Compound, Symmetry, System, Theory, Result, experimental value
rock-salt KCl, Fm-3m, "(110) facet, 9.0 Å film", DFT-PBE, ionization energy 5.8 eV, KCl (Fm-3m): ionisation energy 8.72 eV (photoelectric threshold)
FePtPdNi, Pmmm, "Co substituting for Pt, 25% Co", DFT-r2SCAN, "near-Fermi-level density of states (DOS, window half-width ≈ 0.4 eV) 0.584 states/eV per atom; spin polarization near the Fermi level -56.11 %; total spin magnetic moment of the cell 21.07 Bohr magnetons; maximum spin magnetic moment on a single atom 3.374 Bohr magnetons", -
BiSb3Se3Te3, Cm, "sheet, 1 layer", PBE+D3, E_f -0.2 eV atom⁻¹, -
ScSbSe2Te, R3m, -, PBE+D3(BJ), E_f -0.9 eV atom⁻¹, -
Al12W, Im-3, -, PET-OMAD-S (machine-learned potential), average volume per atom 16 Å³/atom, -
Ti2ZrHfO8, Cm, "neutral titanium-site vacancy (V_Ti) (site 1 of 2), 36-atom cell, from the pure elements", DFT-PBEsol, formation enthalpy 16.3 eV, -
hcp Al, P63/mmc, "(10-10) surface, 14.8 Å film", PW91, "near-Fermi-level density of states (DOS, window half-width ≈ 0.4 eV) 0.445 states/eV per atom", -
ordered Sn0.4Ge0.6, Cm, "aluminum substituting for germanium (Al_Ge) (site 6 of 6), 1 in 18", DFT-PBEsol, a-axis lattice constant 14.15 Å; b-axis lattice constant 4.250 Å; lattice parameter c 10.46 Å; average bond length at the dopant site (4 nearest neighbors) 2.558 Å; volumetric strain based on volume per atom 0.095 %, -